According to r2SCAN, CsAuO$_2$ (#71) has an electronic permittivity by r2SCAN of 3.36.